Q: What does WC give for Al4As3P [P-43m] (remark: doubtful: it includes the strain energy of another functional's geometry)?
A: The mixing energy relative to AlAs and AlP in the F4̄3m structure is 5.026 meV per atom.